Calculated properties

According to r2SCAN (VASP, relaxed), substitutional As on Si site 3 (4 Ti and 2 Si neighbors) in layer 1 of the a-Ti0.50Si0.50/Si interface (sample 7) has a ΔE_seg (bulk reference) of -1.19 eV, a ΔΦ_Bn of -0.0443 eV and a dopant-induced volume change of 3.12 Å³.
According to r2SCAN (VASP), the oxygen adlayer formed by exposing Re(0001) to 1000 langmuirs of O2 at 250 K has an adsorption energy E_ads of the final O adatoms of -3.30 eV and a mean adsorption energy of oxygen of -3.46 eV.